Formula & Space group & Case & Method & Result \\
\hline
CaTi2O5 & P-1 & - & HSE06 & calculated band gap 4.46 eV \\
Rb2SiSb2 & Ibam & biaxially strained by -0.5% in the (010) plane & HSE06 & longest distance from Si to its first shell of neighbours 2.600 Å; strain normal to the (010) plane 0.189 % \\